Calculated properties

When an In atom (neighbours O at 2.15, 2.15, 2.28, 2.28 and 2.43 Å; nearest metal Zn at 2.98 Å; 1.89 Å from the defect) with the most spin in its sphere at an O vacancy (charge +1; the missing O was bonded to 1 In, 1 Ga and 1 Zn; nearest metals In at 1.9 Å, Zn at 2.1 Å, Ga at 2.3 Å, In at 3.0 Å and In at 3.4 Å) in InGaZnO₄ (amorphous) is calculated with LAK on r2SCAN geometries (remark: a learned potential made the glass; it may ionize in a larger cell; this form is never the stable one in HSE06), the spin-up minus spin-down s-electron count in the atomic PAW sphere is 0.116 electrons, the on-site p spin magnetisation within the PAW radius is 0.050 electrons and the d-orbital spin population in the atom's PAW sphere is 0.000 electrons.